At the optB88-vdW//r2SCAN+rVV10 level, the reaction O-H* + Ru(PhEt)(Et-chd) → O-Ru(PhEt)(Et-chd·H)* (Ru(PhEt)(Et-chd) = (1-ethyl-1,4-cyclohexadiene)(ethylbenzene)ruthenium) on hydroxylated monoclinic ZrO2(-111) facet bearing 4.5 bridging OH groups per square nanometer (slab cell with a surface area of 1.33 nm²) (remark: r2SCAN+rVV10 missed its lab check on barriers; a lower path may exist) shows an activation barrier (from the adsorbed state) of 1.20 eV and a transition-state energy (relative to the separated reactants) of 0.01 eV.

According to HSE06-D3(BJ)//r2SCAN+rVV10, the reaction OH* + ethanedithiol → C2H5S2* + H2O (ethanedithiol = 1,2-ethanedithiol) on amorphous SiO2 with 4.1 OH per nm² (1.45 nm² cell) (remark: r2SCAN+rVV10 missed its lab check on barriers; one patch of a glass that a learned potential made; the slab has a lower form) has an activation barrier (from the adsorbed state) of 1.69 eV and a transition-state energy (relative to the separated reactants) of 0.67 eV.

According to rev-vdW-DF2//r2SCAN+rVV10, the reaction Hf(NEtMe)4 → Hf(NEtMe)3* + NEtMe* (dissociative adsorption) on β-Si3N4(0001) without adsorbates (lateral cell area of 1.50 nm²) (remark: r2SCAN+rVV10 missed its lab check on barriers) has an activation barrier (from the adsorbed state) of 1.07 eV and a transition-state energy (relative to the separated reactants) of -4.40 eV.

According to r2SCAN+rVV10, the etch step (*Si)2(*SiH)Si(OH) + H2O(g) → (*Si)(*SiH)Si(OH)2 + *SiH (H2O breaking the Si-Si back bond) on hydrogen-passivated Si(100)-2×1 surface with one hydrogen atom on each dimer atom (1.18 nm² slab model) (remark: this method missed its lab check on barriers) has an activation barrier (from the adsorbed state) of 1.61 eV, a transition-state energy (relative to the separated reactants) of 1.10 eV and a reverse barrier of 1.47 eV.

At the r2SCAN+rVV10 level, the reaction SiCl4(g) → SiCl3* + Cl* (dissociative adsorption) at two bonded surface atoms (bare Ge and bare Ge) on otherwise H-passivated Ge(110) surface (lateral cell area of 1.36 nm²) (remark: this method missed its lab check on barriers) shows an activation barrier (from the adsorbed state) of 0.60 eV, a transition-state energy (relative to the separated reactants) of 0.24 eV, a reverse barrier of 1.73 eV and an overall barrier (largest rise from any state to a later one) of 0.60 eV.

At the HSE06-D3(BJ)//r2SCAN+rVV10 level, the reaction Si-H* + BCl3 → Si-BCl2* + HCl (ligand exchange on a hydrogen-ended surface) on Si0.5Ge0.5(100)-(2×1):H surface (one H per dimer atom) (lateral cell area of 1.22 nm²) (remark: not checked against measurements; one random arrangement of the alloy) shows an activation barrier (from the adsorbed state) of 1.44 eV, a transition-state energy (relative to the separated reactants) of 1.06 eV, a reverse barrier (from the adsorbed products) of 0.86 eV and an overall barrier (largest rise from any state to a later one, desorption included) of 1.44 eV.

At the r2SCAN+rVV10 level, the reaction [C2H3O2]* + Hf(OtBu)4 → OtBu* + [C2H3O2]Hf(OtBu)3* (Hf(OtBu)4 = tetrakis(tert-butoxo)hafnium) at a full inhibitor layer of acetic acid (bound by AcOH + OH* → C2H3O2* + H2O; 6.7 per nm²) on a-HfO2 (6.7 OH/nm²) (slab cell with a surface area of 1.19 nm²) (remark: not checked against measurements; crowded by its periodic images; from a constrained structure, not a true saddle; one patch of a glass that a learned potential made; other bonds change too) shows an activation barrier (from the adsorbed state) of 2.12 eV.

At the r2SCAN+rVV10 level, the reaction H* + H* → H2(g) (recombinative desorption) at two bonded surface atoms (Ga-H and As-H) on GaAs (110) surface, otherwise clean (lateral cell area of 1.35 nm²) (remark: this method missed its lab check on barriers; a higher saddle may lie on the way) shows an activation barrier of 1.38 eV and a reverse barrier (from the adsorbed products) of 1.29 eV.